Calculated properties

formula & space group & case & functional & remark & result \\
\hline
trigonal Sr2MgH6 & P-3m1 & [11-20] axis strained uniaxially by -1% & HSE & doubtful & reciprocal of the direction-averaged inverse hole effective mass 0.787 m0 \\
monoclinic zirconium oxide & P2_1/c & +2.25% shear, axes [100] and [010] & HLE17 & doubtful & reciprocal of the direction-averaged inverse hole effective mass 2.479 m0 \\
monoclinic C7H7NO2S4 & P2_1/c & - & HSE06+D3 & doubtful & reciprocal of the direction-averaged inverse hole effective mass 4.518 m0 \\
orthorhombic Al8P5As3 & Amm2 & - & mTASK & - & reciprocal of the direction-averaged inverse hole effective mass 0.399 m0 \\
triclinic C12H4N2Te2 & P-1 & - & rVV10 & doubtful & reciprocal of the direction-averaged inverse hole effective mass 2.592 m0 \\
trigonal HgZn5S5Se & P3m1 & - & DFT-LDA & - & reciprocal of the direction-averaged inverse hole effective mass 0.423 m0; isotropic shear modulus μ (Hill approximation) 30.27 GPa; Hill-averaged Young's modulus 80.45 GPa; elastic constant C11 117.0 GPa; elastic constant C12 59.18 GPa \\
rhombohedral NaSc2BiO6 & R3 & - & GGA-PBEsol & doubtful & reciprocal of the direction-averaged inverse hole effective mass 4.665 m0 \\
monoclinic CdZrSi2O7 & C2 & - & GGA-PBEsol & - & reciprocal of the direction-averaged inverse hole effective mass 2.067 m0 \\